rev-vdW-DF2 run on breakdown of RuO(C2H5)F3 already adsorbed on ruthenium (0001) into RuOF3* and C2H5* (remark: this method missed its lab check; further bonds break past the saddle) finished: barrier height from the adsorbed reactant to the transition state = 0.58 eV
r2SCAN+rVV10//rev-vdW-DF2 run on CH3Cl* → CH3* + Cl* on Mo(111) (remark: the same calculation in rev-vdW-DF2 missed its lab check) finished: barrier height from the adsorbed reactant to the transition state = 0.23 eV, apparent activation energy relative to the gas-phase reactant = -0.47 eV
rev-vdW-DF2 run on elementary step cyclo[CH(SiCl)CHCHCHCH]_ads → cyclo[CH(Si)CHCHCHCH]_ads + Cl_ads at the Si-terminated NbSi2(10-12) surface (remark: this method missed its lab check; the barrier may be too low, as DFT didn't follow the whole path) finished: barrier height from the adsorbed reactant to the transition state = 0.41 eV
optB88-vdW//rev-vdW-DF2 run on decomposition SiF2CH3* → SiFCH3* + F* over Si-terminated IrSi(011), indexed with b < a < c (remark: the same calculation in rev-vdW-DF2 missed its lab check) finished: barrier height from the adsorbed reactant to the transition state = 0.07 eV
optB88-vdW//rev-vdW-DF2 run on the reaction CH3CH(CH3)OH* → CH3C(CH3)OH* + H* on Ir(111) precovered with 11.6 F per nm², 1.03 nm² cell (remark: the same calculation in rev-vdW-DF2 missed its lab check on clean surfaces' barriers; the barrier may be too low, as DFT didn't follow the whole path) finished: barrier height from the adsorbed reactant to the transition state = 0.63 eV
optB88-vdW//rev-vdW-DF2 run on CCOH* → CCO* + H* on Rh(211) (remark: the same calculation in rev-vdW-DF2 missed its lab check) finished: barrier height from the adsorbed reactant to the transition state = 1.12 eV
optB88-vdW//rev-vdW-DF2 run on reaction SiN(C(CH3)(NCH3))(CH3)* → Me-amd* + Si* on Ni/Si-terminated NiSi(111), Me-amd: N,N'-dimethylacetamidinate (remark: the same calculation in rev-vdW-DF2 missed its lab check; the surface itself rearranges) finished: barrier height from the adsorbed reactant to the transition state = 0.73 eV
r2SCAN+rVV10//rev-vdW-DF2 run on the reaction CHNH2* → CNH2* + H* on Al/Ir-terminated IrAl(110) (remark: the same calculation in rev-vdW-DF2 missed its lab check) finished: barrier height from the adsorbed reactant to the transition state = 0.89 eV
RPBE//rev-vdW-DF2 run on the reaction SiClF* → SiCl* + F* on Si-terminated TaSi2(10-12) (remark: the surface itself rearranges) finished: barrier height from the adsorbed reactant to the transition state = 0.54 eV
optB88-vdW//rev-vdW-DF2 run on surface reaction CH3NH2(a) → CH3(a) + NH2(a) on Si-terminated MnP-structured RhSi(011) (axes b < a < c) (remark: the same calculation in rev-vdW-DF2 missed its lab check) finished: barrier height from the adsorbed reactant to the transition state = 1.74 eV, apparent activation energy relative to the gas-phase reactant = 0.29 eV
rev-vdW-DF2 run on the reaction N2H4* → NH2NH* + H* on N/Ti-terminated TiN(100) (remark: this method missed its lab check) finished: barrier height from the adsorbed reactant to the transition state = 0.71 eV, apparent activation energy relative to the gas-phase reactant = -0.38 eV
optB88-vdW//rev-vdW-DF2 run on the reaction AlH(N(CH3)2)2* → AlH(N(CH3)2)* + N(CH3)2* on Al-terminated θ-CuAl2(001) (remark: the same calculation in rev-vdW-DF2 missed its lab check) finished: barrier height from the adsorbed reactant to the transition state = 0.50 eV, apparent activation energy relative to the gas-phase reactant = -2.24 eV
RPBE//rev-vdW-DF2 run on surface dissociation step CH3N(CH2)CH2CN(CH)CH3* + * → CH3N(CH)CH2CN(CH)CH3* + H* on Al/Co-terminated CoAl(110) finished: barrier height from the adsorbed reactant to the transition state = 0.63 eV
r2SCAN+rVV10//rev-vdW-DF2 run on breakdown of CH2C already adsorbed on cobalt (0001) into CH2* and adsorbed C (remark: the same calculation in rev-vdW-DF2 missed its lab check) finished: barrier height from the adsorbed reactant to the transition state = 1.60 eV
optB88-vdW//rev-vdW-DF2 run on *TiCl3 → *TiCl2 + *Cl on Al3Ti(110) (Al-terminated) (remark: the same calculation in rev-vdW-DF2 missed its lab check) finished: barrier height from the adsorbed reactant to the transition state = 0.36 eV
optB88-vdW//rev-vdW-DF2 run on reaction Mo((CH3)3CN)(N(CH3)2)* → Mo((CH3)3CN)* + N(CH3)2* on Mo/N-terminated β-Mo2N(001) (remark: the same calculation in rev-vdW-DF2 missed its lab check; the program warned about an electronic state) finished: barrier height from the adsorbed reactant to the transition state = 1.32 eV